Relaxed structures from a DFT study of Cu(Me-amd) adsorbed on Al-terminated θ-CuAl2(001) precovered with 16.4 H per nm²

They can include metastable forms and reference structures, such as a clean host or a free molecule. Learned potentials proposed many of the starting structures, and made any amorphous part.

A slab (Al64C4Cu25H33N2), relaxed in rev-vdW-DF2 with the first 48 atoms held:
128
Lattice="12.0884 0 0 0 12.0884 0 0 0 25" pbc="T T F"
Al 3.979 0.957 6
Al 10.023 0.957 6
Al 0.957 2.065 6
Al 7.001 2.065 6
Al 5.088 3.979 6
Al 11.132 3.979 6
Al 2.065 5.088 6
Al 8.11 5.088 6
Al 3.979 7.001 6
Al 10.023 7.001 6
Al 0.957 8.11 6
Al 7.001 8.11 6
Al 5.088 10.023 6
Al 11.132 10.023 6
Al 2.065 11.132 6
Al 8.11 11.132 6
Cu 0 0 7.218
Cu 6.044 0 7.218
Cu 3.022 3.022 7.218
Cu 9.066 3.022 7.218
Cu 0 6.044 7.218
Cu 6.044 6.044 7.218
Cu 3.022 9.066 7.218
Cu 9.066 9.066 7.218
Al 2.065 0.957 8.435
Al 8.11 0.957 8.435
Al 5.088 2.065 8.435
Al 11.132 2.065 8.435
Al 0.957 3.979 8.435
Al 7.001 3.979 8.435
Al 3.979 5.088 8.435
Al 10.023 5.088 8.435
Al 2.065 7.001 8.435
Al 8.11 7.001 8.435
Al 5.088 8.11 8.435
Al 11.132 8.11 8.435
Al 0.957 10.023 8.435
Al 7.001 10.023 8.435
Al 3.979 11.132 8.435
Al 10.023 11.132 8.435
Cu 0 0 9.653
Cu 6.044 0 9.653
Cu 3.022 3.022 9.653
Cu 9.066 3.022 9.653
Cu 0 6.044 9.653
Cu 6.044 6.044 9.653
Cu 3.022 9.066 9.653
Cu 9.066 9.066 9.653
Al 4.026 0.937 10.829
Al 10.027 0.981 10.834
Al 7.002 2.036 10.846
Al 11.193 3.935 10.813
Al 5.092 4.005 10.832
Al 8.125 5.117 10.774
Al 3.876 6.899 10.768
Al 6.925 8.183 10.777
Al 2.093 11.16 10.803
Al 8.14 11.161 10.823
Al 1.004 2.037 10.885
Al 10.019 7.02 10.855
Al 0.901 8.154 10.868
Al 5.018 10.072 10.875
Al 11.056 10.072 10.91
Al 1.962 4.974 10.957
Cu 3.098 2.905 12.02
Cu 6.023 0.02 12.148
Cu 0.015 0.116 12.089
Cu 9.046 2.973 12.11
Cu 6.029 6.065 12.074
Cu 12.061 6.131 12.113
Cu 9.031 9.052 12.129
Cu 2.961 9.031 12.152
H 11.259 11.016 12.822
Al 9.95 5.008 13.024
Al 7.023 3.977 13.088
Al 7.967 7.137 13.145
Al 4.884 8 13.124
Al 0.955 10.09 13.061
Al 7.015 10.121 13.123
Cu 4.142 4.766 13.244
Al 11.014 2.006 13.342
Al 7.919 1.115 13.429
Al 1.943 7.096 13.418
Al 10.913 7.952 13.385
Al 4.113 10.927 13.4
H 9.308 0.089 13.531
H 3.07 0.214 13.475
Al 4.816 1.764 13.522
H 3.375 3.202 13.571
H 0.362 3.082 13.697
H 2.905 5.75 13.697
H 6.087 2.848 13.902
H 6.04 9.026 13.948
Al 1.488 0.53 13.968
Al 0.316 4.727 13.984
H 8.977 6.012 13.956
H 0.011 9.072 13.99
Al 9.507 10.577 13.994
H 10.726 4.556 14.51
H 1.342 10.964 14.523
Al 5.922 5.971 14.587
H 7.822 10.569 14.593
H 7.14 4.707 14.701
H 7.244 7.08 14.82
H 4.866 7.366 14.773
H 10.729 1.65 14.888
H 4.675 4.907 14.94
H 10.592 7.451 14.891
H 4.361 10.585 14.95
H 4.472 1.401 15.041
H 7.625 1.367 14.984
H 2.561 9.196 15.2
H 1.54 1.377 15.309
H 10.375 10.425 15.322
N 1.708 7.284 15.355
N 0.975 5.094 15.708
C 2.134 8.545 15.97
H 0.47 3.084 16.074
C 1.392 6.281 16.179
H 1.29 9.081 16.437
C 0.728 3.985 16.646
H 2.925 8.396 16.722
H 1.626 3.745 17.235
H 11.972 4.198 17.322
C 1.515 6.495 17.664
H 2.575 6.585 17.948
H 1.023 7.434 17.951
H 1.074 5.684 18.245

A slab (Al64C4Cu25H33N2), relaxed in rev-vdW-DF2 with the first 48 atoms held:
128
Lattice="12.0884 0 0 0 12.0884 0 0 0 25" pbc="T T F"
Al 3.979 0.957 6
Al 10.023 0.957 6
Al 0.957 2.065 6
Al 7.001 2.065 6
Al 5.088 3.979 6
Al 11.132 3.979 6
Al 2.065 5.088 6
Al 8.11 5.088 6
Al 3.979 7.001 6
Al 10.023 7.001 6
Al 0.957 8.11 6
Al 7.001 8.11 6
Al 5.088 10.023 6
Al 11.132 10.023 6
Al 2.065 11.132 6
Al 8.11 11.132 6
Cu 0 0 7.218
Cu 6.044 0 7.218
Cu 3.022 3.022 7.218
Cu 9.066 3.022 7.218
Cu 0 6.044 7.218
Cu 6.044 6.044 7.218
Cu 3.022 9.066 7.218
Cu 9.066 9.066 7.218
Al 2.065 0.957 8.435
Al 8.11 0.957 8.435
Al 5.088 2.065 8.435
Al 11.132 2.065 8.435
Al 0.957 3.979 8.435
Al 7.001 3.979 8.435
Al 3.979 5.088 8.435
Al 10.023 5.088 8.435
Al 2.065 7.001 8.435
Al 8.11 7.001 8.435
Al 5.088 8.11 8.435
Al 11.132 8.11 8.435
Al 0.957 10.023 8.435
Al 7.001 10.023 8.435
Al 3.979 11.132 8.435
Al 10.023 11.132 8.435
Cu 0 0 9.653
Cu 6.044 0 9.653
Cu 3.022 3.022 9.653
Cu 9.066 3.022 9.653
Cu 0 6.044 9.653
Cu 6.044 6.044 9.653
Cu 3.022 9.066 9.653
Cu 9.066 9.066 9.653
Al 9.991 0.911 10.789
Al 7.031 2.043 10.838
Al 0.936 2.109 10.832
Al 5.111 3.963 10.818
Al 2.062 5.111 10.811
Al 8.152 5.145 10.796
Al 3.933 6.949 10.753
Al 0.919 8.104 10.82
Al 7.067 8.063 10.784
Al 5.126 10.048 10.824
Al 8.085 11.136 10.843
Al 4.195 1.145 10.886
Al 11.116 4.027 10.855
Al 10.033 7.042 10.874
Al 1.898 10.951 10.89
Al 11.104 10.1 10.952
H 3.051 0.008 11.34
Cu 3.019 3.035 12.097
Cu 9.049 3.071 12.072
Cu 6.035 5.98 12.111
Cu 3.083 9.068 12.14
Cu 9.075 9.116 12.052
Cu 0.064 0.062 12.163
Cu 12.036 6.119 12.151
Cu 6.094 12.085 12.208
Al 5.333 8.183 12.786
Al 10.997 2.078 13.047
Al 6.994 3.893 13.062
Al 0.972 4.171 13.133
Al 4.054 5.09 13.223
Al 8.054 1.125 13.301
Al 1.875 1.237 13.422
Al 10.083 4.968 13.387
Al 10.844 7.975 13.403
Al 4.281 10.855 13.426
H 3.152 0.1 13.495
Al 4.773 1.713 13.547
H 2.314 8.595 13.481
Al 1.186 10.287 13.453
Al 7.318 10.334 13.543
H 9.05 11.789 13.511
H 8.954 6.281 13.621
H 8.761 9.172 13.576
H 3.167 6.399 13.823
Al 1.569 6.991 13.764
H 0.043 9.07 13.758
H 12.083 2.99 13.933
H 5.957 2.895 13.965
H 6.161 9.042 13.955
Al 10.653 11.71 14.011
Al 7.349 6.295 14.147
H 10.535 1.29 14.546
Cu 2.838 3.463 14.526
H 7.444 4.621 14.605
H 7.991 1.627 14.82
H 1.554 4.518 14.755
H 4.17 4.395 14.876
H 10.443 4.562 14.903
H 10.433 7.652 14.914
H 1.646 10.727 14.931
H 4.457 10.46 14.969
H 7.554 10.694 15.087
H 1.222 7.259 15.3
H 10.798 10.832 15.332
N 4.452 1.185 15.429
N 2.152 1.61 15.388
H 7.119 7.127 15.481
H 6.528 1.129 15.729
H 0.24 2.405 15.77
C 3.264 1.077 16
C 5.619 0.774 16.224
C 0.946 1.713 16.24
H 5.69 11.766 16.304
H 0.445 0.738 16.365
H 5.58 1.221 17.228
H 1.197 2.124 17.228
C 3.118 0.372 17.316
H 3.857 11.655 17.395
H 2.119 12.027 17.422
H 3.283 1.065 18.158

A slab (Al64C4Cu25H33N2), relaxed in rev-vdW-DF2 with the first 48 atoms held:
128
Lattice="12.0884 0 0 0 12.0884 0 0 0 25" pbc="T T F"
Al 3.979 0.957 6
Al 10.023 0.957 6
Al 0.957 2.065 6
Al 7.001 2.065 6
Al 5.088 3.979 6
Al 11.132 3.979 6
Al 2.065 5.088 6
Al 8.11 5.088 6
Al 3.979 7.001 6
Al 10.023 7.001 6
Al 0.957 8.11 6
Al 7.001 8.11 6
Al 5.088 10.023 6
Al 11.132 10.023 6
Al 2.065 11.132 6
Al 8.11 11.132 6
Cu 0 0 7.218
Cu 6.044 0 7.218
Cu 3.022 3.022 7.218
Cu 9.066 3.022 7.218
Cu 0 6.044 7.218
Cu 6.044 6.044 7.218
Cu 3.022 9.066 7.218
Cu 9.066 9.066 7.218
Al 2.065 0.957 8.435
Al 8.11 0.957 8.435
Al 5.088 2.065 8.435
Al 11.132 2.065 8.435
Al 0.957 3.979 8.435
Al 7.001 3.979 8.435
Al 3.979 5.088 8.435
Al 10.023 5.088 8.435
Al 2.065 7.001 8.435
Al 8.11 7.001 8.435
Al 5.088 8.11 8.435
Al 11.132 8.11 8.435
Al 0.957 10.023 8.435
Al 7.001 10.023 8.435
Al 3.979 11.132 8.435
Al 10.023 11.132 8.435
Cu 0 0 9.653
Cu 6.044 0 9.653
Cu 3.022 3.022 9.653
Cu 9.066 3.022 9.653
Cu 0 6.044 9.653
Cu 6.044 6.044 9.653
Cu 3.022 9.066 9.653
Cu 9.066 9.066 9.653
Al 4.002 0.934 10.846
Al 7.007 2.042 10.84
Al 5.088 3.959 10.831
Al 2.081 5.107 10.799
Al 8.114 5.13 10.826
Al 4.006 6.99 10.828
Al 0.992 8.062 10.824
Al 11.192 10.006 10.802
Al 8.095 11.14 10.849
Al 10.021 0.956 10.861
Al 1.124 1.897 10.851
Al 10.942 4.186 10.876
Al 10.024 7.061 10.871
Al 5.129 9.991 10.871
Al 2.027 11.067 10.918
Al 7.076 8.046 10.971
H 0.006 3.051 11.381
Cu 3.04 2.991 12.111
Cu 9.058 3.033 12.11
Cu 6.033 5.993 12.126
Cu 3.075 9.011 12.083
Cu 9.093 9.111 12.065
Cu 0.007 0.024 12.161
Cu 12.029 6.138 12.156
Cu 6.036 12.082 12.182
Al 10.055 11.005 13.138
Al 7.062 3.942 13.159
Al 1.049 4.287 13.223
Al 7.898 1.15 13.332
Al 4.129 4.997 13.293
Al 4.198 10.855 13.338
Al 10.823 1.846 13.403
Al 4.913 7.866 13.372
H 2.292 9.055 13.447
Al 7.239 10.163 13.391
Al 1.817 1.213 13.455
Al 4.768 1.704 13.547
Al 10.193 4.847 13.45
H 2.934 6.197 13.496
Al 10.737 7.919 13.468
H 3.032 0.029 13.554
H 0.039 2.958 13.622
H 9.149 6.225 13.567
Al 1.617 7.331 13.586
H 0.113 8.931 13.608
H 6.076 9.014 13.781
H 9.124 0.078 13.88
H 5.882 2.99 13.927
Al 7.53 6.45 13.995
Al 0.431 10.554 13.986
Cu 2.866 3.421 14.562
H 7.506 4.78 14.618
H 10.86 10.608 14.623
H 7.735 1.804 14.791
H 10.556 1.498 14.94
H 4.17 4.388 14.95
H 1.573 4.454 14.853
H 4.427 7.468 14.852
H 4.314 10.358 14.858
H 7.661 10.564 14.894
H 10.547 4.489 14.974
H 10.483 7.676 15.027
H 1.415 7.453 15.165
H 7.403 7.379 15.276
H 1.34 10.764 15.281
N 4.447 1.093 15.426
N 2.166 1.629 15.415
H 6.51 0.812 15.688
H 0.32 2.558 15.818
C 3.258 1.032 16.006
C 5.577 0.537 16.186
H 5.529 11.525 16.239
C 0.993 1.841 16.297
H 0.429 0.911 16.467
H 5.602 0.957 17.203
C 3.094 0.311 17.312
H 1.306 2.268 17.261
H 3.69 11.478 17.3
H 2.051 0.049 17.502
H 3.458 0.928 18.15

A slab (Al64C4Cu25H33N2), relaxed in rev-vdW-DF2 with the first 48 atoms held:
128
Lattice="12.0884 0 0 0 12.0884 0 0 0 25" pbc="T T F"
Al 3.979 0.957 6
Al 10.023 0.957 6
Al 0.957 2.065 6
Al 7.001 2.065 6
Al 5.088 3.979 6
Al 11.132 3.979 6
Al 2.065 5.088 6
Al 8.11 5.088 6
Al 3.979 7.001 6
Al 10.023 7.001 6
Al 0.957 8.11 6
Al 7.001 8.11 6
Al 5.088 10.023 6
Al 11.132 10.023 6
Al 2.065 11.132 6
Al 8.11 11.132 6
Cu 0 0 7.218
Cu 6.044 0 7.218
Cu 3.022 3.022 7.218
Cu 9.066 3.022 7.218
Cu 0 6.044 7.218
Cu 6.044 6.044 7.218
Cu 3.022 9.066 7.218
Cu 9.066 9.066 7.218
Al 2.065 0.957 8.435
Al 8.11 0.957 8.435
Al 5.088 2.065 8.435
Al 11.132 2.065 8.435
Al 0.957 3.979 8.435
Al 7.001 3.979 8.435
Al 3.979 5.088 8.435
Al 10.023 5.088 8.435
Al 2.065 7.001 8.435
Al 8.11 7.001 8.435
Al 5.088 8.11 8.435
Al 11.132 8.11 8.435
Al 0.957 10.023 8.435
Al 7.001 10.023 8.435
Al 3.979 11.132 8.435
Al 10.023 11.132 8.435
Cu 0 0 9.653
Cu 6.044 0 9.653
Cu 3.022 3.022 9.653
Cu 9.066 3.022 9.653
Cu 0 6.044 9.653
Cu 6.044 6.044 9.653
Cu 3.022 9.066 9.653
Cu 9.066 9.066 9.653
Al 4.01 0.947 10.829
Al 9.979 0.896 10.772
Al 7.008 2.029 10.835
Al 0.944 2.098 10.819
Al 5.107 3.951 10.809
Al 11.105 4.027 10.849
Al 8.134 5.138 10.799
Al 2.117 5.151 10.771
Al 4.029 7.041 10.846
Al 0.942 8.108 10.818
Al 8.056 11.104 10.84
Al 10.033 7.033 10.854
Al 7.03 8.043 10.875
Al 5.123 10.018 10.853
Al 11.13 10.094 10.945
Al 2.075 11.122 10.865
Cu 9.077 9.097 12.04
Cu 0.087 0.04 12.142
Cu 3.048 2.98 12.072
Cu 9.043 3.053 12.069
Cu 6.021 6.011 12.132
Cu 12.036 6.097 12.135
Cu 3.085 9.089 12.119
Cu 6.079 12.081 12.178
Al 11.013 2.054 13.021
Al 7.013 3.914 13.084
Al 0.979 4.11 13.054
Al 4.092 4.985 13.231
Al 8.042 1.112 13.293
Al 1.902 1.175 13.398
Al 10.115 4.918 13.395
Al 4.942 7.911 13.402
Al 10.839 7.949 13.387
H 2.231 8.524 13.379
Al 1.176 10.243 13.396
Al 4.294 10.837 13.393
H 3.192 0.081 13.536
Al 4.785 1.683 13.529
H 9.027 6.256 13.515
Al 7.31 10.299 13.514
H 9.055 11.783 13.474
H 3.055 6.268 13.619
H 8.814 9.169 13.569
H 6.196 9.028 13.656
Al 1.504 6.907 13.817
H 0.012 9.061 13.77
H 12.03 3.024 13.922
H 5.963 2.902 13.957
Al 10.655 11.686 13.982
Al 7.448 6.352 14.088
H 10.545 1.265 14.516
Cu 2.811 3.401 14.499
H 7.48 4.683 14.604
H 1.547 4.486 14.683
H 7.991 1.597 14.816
H 4.129 4.35 14.89
H 10.437 4.569 14.929
H 4.526 7.563 14.912
H 10.44 7.6 14.897
H 4.534 10.426 14.924
H 1.664 10.685 14.87
H 7.555 10.695 15.046
H 10.8 10.811 15.304
N 4.465 1.172 15.428
N 2.162 1.575 15.373
H 1.267 7.2 15.365
H 7.351 7.281 15.37
H 6.537 1.134 15.749
H 0.237 2.347 15.737
C 3.273 1.044 15.988
C 5.627 0.756 16.226
C 0.946 1.663 16.214
H 0.456 0.683 16.337
H 5.711 11.747 16.28
H 5.572 1.177 17.24
H 1.184 2.077 17.204
C 3.121 0.317 17.292
H 3.862 11.601 17.364
H 2.123 11.967 17.382
H 3.277 0.997 18.146

A slab (Al64C4Cu25H33N2), relaxed in rev-vdW-DF2 with the first 48 atoms held:
128
Lattice="12.0884 0 0 0 12.0884 0 0 0 25" pbc="T T F"
Al 3.979 0.957 6
Al 10.023 0.957 6
Al 0.957 2.065 6
Al 7.001 2.065 6
Al 5.088 3.979 6
Al 11.132 3.979 6
Al 2.065 5.088 6
Al 8.11 5.088 6
Al 3.979 7.001 6
Al 10.023 7.001 6
Al 0.957 8.11 6
Al 7.001 8.11 6
Al 5.088 10.023 6
Al 11.132 10.023 6
Al 2.065 11.132 6
Al 8.11 11.132 6
Cu 0 0 7.218
Cu 6.044 0 7.218
Cu 3.022 3.022 7.218
Cu 9.066 3.022 7.218
Cu 0 6.044 7.218
Cu 6.044 6.044 7.218
Cu 3.022 9.066 7.218
Cu 9.066 9.066 7.218
Al 2.065 0.957 8.435
Al 8.11 0.957 8.435
Al 5.088 2.065 8.435
Al 11.132 2.065 8.435
Al 0.957 3.979 8.435
Al 7.001 3.979 8.435
Al 3.979 5.088 8.435
Al 10.023 5.088 8.435
Al 2.065 7.001 8.435
Al 8.11 7.001 8.435
Al 5.088 8.11 8.435
Al 11.132 8.11 8.435
Al 0.957 10.023 8.435
Al 7.001 10.023 8.435
Al 3.979 11.132 8.435
Al 10.023 11.132 8.435
Cu 0 0 9.653
Cu 6.044 0 9.653
Cu 3.022 3.022 9.653
Cu 9.066 3.022 9.653
Cu 0 6.044 9.653
Cu 6.044 6.044 9.653
Cu 3.022 9.066 9.653
Cu 9.066 9.066 9.653
Al 5.1 3.999 10.83
Al 11.194 3.972 10.827
Al 8.134 5.14 10.786
Al 3.92 6.922 10.753
Al 1.122 7.92 10.833
Al 6.902 8.153 10.782
Al 3.994 0.938 10.851
Al 10.21 1.171 10.895
Al 1.028 2.03 10.873
Al 6.99 2.038 10.853
Al 10.035 7.048 10.915
Al 4.98 10.073 10.888
Al 7.893 10.979 10.87
Al 2.053 11.144 10.886
Al 1.997 4.987 10.979
Al 10.835 10.308 11.075
H 12.049 9.098 11.257
H 9.1 12.056 11.316
Cu 3.09 2.934 12.034
Cu 0.029 0.091 12.118
Cu 9.03 2.996 12.135
Cu 6.002 6.08 12.095
Cu 12.053 6.093 12.141
Cu 5.976 0.002 12.191
Cu 8.966 9.04 12.154
Cu 2.927 9.088 12.154
Al 6.998 3.987 13.076
Al 9.928 5.032 13.059
Al 0.755 9.961 13.142
Cu 4.008 4.87 13.212
Al 7.931 7.155 13.207
Al 4.681 7.886 13.237
Al 6.997 10.144 13.275
Al 10.971 1.914 13.434
Al 10.993 8.058 13.443
Al 4.068 10.914 13.435
H 9.261 0.136 13.482
Al 7.839 1.157 13.467
Al 4.735 1.758 13.539
Al 1.756 7.241 13.498
H 2.998 0.183 13.589
H 3.276 3.325 13.573
H 3.172 6.26 13.616
H 0.297 3.032 13.721
H 6.047 2.829 13.845
H 5.985 8.967 13.894
Al 9.579 10.629 13.912
Al 0.291 4.68 14.007
H 8.947 6.021 13.997
Al 1.381 0.322 14.089
H 10.706 4.575 14.549
Al 5.885 5.935 14.614
H 1.287 10.762 14.617
H 7.086 4.674 14.718
H 7.898 10.589 14.663
H 4.596 4.909 14.928
H 7.204 7.056 14.861
H 4.862 7.348 14.885
H 10.577 7.568 14.931
H 7.588 1.378 15.032
H 10.61 1.672 14.98
H 4.349 10.547 14.976
H 4.394 1.494 15.079
H 10.508 10.548 15.207
H 2.539 9.154 15.348
H 1.399 1.178 15.424
N 1.657 7.247 15.447
N 1.019 5.013 15.713
H 0.662 2.962 16.018
C 2.123 8.477 16.102
C 1.409 6.193 16.225
C 0.873 3.857 16.615
H 1.3 9.008 16.61
H 2.929 8.279 16.824
H 1.8 3.659 17.172
H 0.035 3.986 17.319
C 1.584 6.33 17.716
H 2.653 6.277 17.98
H 1.209 7.3 18.06
H 1.063 5.543 18.265

A slab (Al64Cu24H24), relaxed in rev-vdW-DF2 with the first 48 atoms held:
112
Lattice="12.0884 0 0 0 12.0884 0 0 0 25" pbc="T T F"
Al 3.979 0.957 6
Al 10.023 0.957 6
Al 0.957 2.065 6
Al 7.001 2.065 6
Al 5.088 3.979 6
Al 11.132 3.979 6
Al 2.065 5.088 6
Al 8.11 5.088 6
Al 3.979 7.001 6
Al 10.023 7.001 6
Al 0.957 8.11 6
Al 7.001 8.11 6
Al 5.088 10.023 6
Al 11.132 10.023 6
Al 2.065 11.132 6
Al 8.11 11.132 6
Cu 0 0 7.218
Cu 6.044 0 7.218
Cu 3.022 3.022 7.218
Cu 9.066 3.022 7.218
Cu 0 6.044 7.218
Cu 6.044 6.044 7.218
Cu 3.022 9.066 7.218
Cu 9.066 9.066 7.218
Al 2.065 0.957 8.435
Al 8.11 0.957 8.435
Al 5.088 2.065 8.435
Al 11.132 2.065 8.435
Al 0.957 3.979 8.435
Al 7.001 3.979 8.435
Al 3.979 5.088 8.435
Al 10.023 5.088 8.435
Al 2.065 7.001 8.435
Al 8.11 7.001 8.435
Al 5.088 8.11 8.435
Al 11.132 8.11 8.435
Al 0.957 10.023 8.435
Al 7.001 10.023 8.435
Al 3.979 11.132 8.435
Al 10.023 11.132 8.435
Cu 0 0 9.653
Cu 6.044 0 9.653
Cu 3.022 3.022 9.653
Cu 9.066 3.022 9.653
Cu 0 6.044 9.653
Cu 6.044 6.044 9.653
Cu 3.022 9.066 9.653
Cu 9.066 9.066 9.653
Al 3.882 0.814 10.677
Al 0.957 2.056 10.706
Al 8.114 5.125 10.843
Al 4.003 6.97 10.843
Al 11.187 9.996 10.798
Al 8.126 11.148 10.82
Al 10.027 0.988 10.882
Al 7.043 2.034 10.876
Al 5.07 3.999 10.858
Al 10.891 4.245 10.925
Al 2.032 5.107 10.868
Al 10.044 7.064 10.886
Al 1.013 8.047 10.86
Al 5.148 9.97 10.897
Al 1.939 10.973 10.948
Al 7.095 8.03 10.974
H 12.017 3.108 11.46
Cu 12.046 0.009 12.12
Cu 2.975 3.08 12.102
Cu 6.033 6.004 12.127
Cu 3.126 9.03 12.099
Cu 9.107 9.104 12.055
Cu 6.077 12.052 12.12
Cu 9.06 3.005 12.174
Cu 12.069 6.13 12.187
Al 5.029 2.037 12.849
Al 2.137 0.895 12.85
Al 7.085 3.983 13.173
Al 9.989 11.009 13.153
Al 7.225 10.155 13.345
Al 1.178 4.247 13.428
Al 4.971 7.895 13.367
Al 4.229 10.978 13.389
Al 7.814 1.124 13.519
Al 10.891 1.834 13.489
Al 4.1 4.911 13.466
Al 10.227 4.864 13.501
H 2.947 6.169 13.493
H 9.126 6.211 13.548
Al 10.811 7.969 13.467
H 2.382 8.967 13.477
H 0.007 3.051 13.623
H 0.132 9.046 13.609
Al 1.659 7.293 13.654
H 9.249 0.245 13.834
H 6.142 9.007 13.876
H 3.039 0.087 14
H 5.924 2.968 13.98
Al 7.526 6.451 14.044
Al 0.34 10.672 14.091
H 7.492 4.789 14.65
H 10.77 10.64 14.657
H 4.418 7.507 14.822
H 7.782 10.711 14.758
H 1.64 4.607 14.919
H 4.515 10.498 14.888
H 10.812 1.423 15.035
H 7.483 1.513 15.032
H 10.52 4.521 15.031
H 4.563 4.641 14.969
H 10.482 7.705 15.005
H 1.379 7.494 15.206
H 7.429 7.406 15.304
H 1.294 10.836 15.344
